Calculated properties

Compound  Case  Functional  Remark  Result
otherwise H-covered Si(110)  band of the Si-H stretch of SiH bonded to Ge and two Si (one mode per cell) at the reacting site after the step GeH4(g) → GeH3* + H* (at two bonded surface atoms (bare Ge and bare Ge)), 1.3 nm² cell  PBEsol  not checked against measurements; the product may have lower forms; rough, from few k-points  per-cell infrared absorption intensity summed over x and y in the surface plane 64 km/mol
α-cristobalite SiO2(101) with 4.9 single silanols per nm²  band of the O-H stretch of hydrogen-bonded OH bonded to Si (2 modes per cell) at the reacting site before the step Hf-O-H* + AlMe3 → Hf-O-AlMe2* + CH4 (earlier: HfCl4 binds at O-H and loses Cl as HCl, then H2O replaces the grafted group's Cl with OH, releasing HCl (three times)), 1.6 nm² cell  rev-vdW-DF2  not checked against measurements  absolute IR intensity A per cell (E-field perpendicular to the surface) 440 km/mol
β-Si3N4(0001) with 6.0 NH2 and 6.0 NH per nm²  band of the rock of CH2 bonded to C and Si (mixed with the rock of CH3 bonded to C; one mode per cell) at the reacting site after the step N-H* + Si(nPr)Cl3 → N-Si(nPr)Cl2* + HCl, 1.5 nm² cell  PBEsol  not checked against measurements; the product may have lower forms; rough, from few k-points  per-cell infrared absorption intensity summed over x and y in the surface plane 32 km/mol
Ge(100)-(2×1)-H phase with all dimers doubly occupied as H–Ge–Ge–H  band of the N-C stretch of CH2 bonded to C and N (mixed with the rock of CH3 bonded to N; the higher in wavenumber of 2 such; one mode per cell) at the reacting site after the step Ge-H* + Hf(NEtMe)4 → Ge-Hf(NEtMe)3* + HNEtMe, cell area 1.3 nm²  r2SCAN+rVV10  not checked against measurements; the product may have lower forms  absolute IR intensity A per cell (E-field perpendicular to the surface) 15 km/mol
amorphous InGaZnO4 with 6.9 OH per nm²  band of the bend of OH bonded to In and Zr (the lower in wavenumber of 2 such; one mode per cell) at the reacting site before the step O-ZrCl3* + H2O → O-ZrCl2(OH)* + HCl (earlier: ZrCl4 binds at O-H and loses Cl as HCl), 1.2 nm² cell  rev-vdW-DF2  not checked against measurements; one small patch, and a learned potential made the glass; other bonds also changed, which the equation doesn't show  absolute IR intensity A per cell (E-field perpendicular to the surface) 37 km/mol
bare Ru(0001)  band of the in-plane vibration of H bonded to three Ru (mixed with the up-and-down vibration of H bonded to three Ru; the higher in wavenumber of 2 such; 3 modes per cell) at the reacting site after the step SiH3* → SiH2* + H* (earlier: SiH4 dissociates at its bond to H), 1.0 nm² cell  r2SCAN+rVV10  not checked against measurements; other bonds also changed, which the equation doesn't show; the product may have lower forms  absolute IR intensity A per cell (E-field perpendicular to the surface) 1.6 km/mol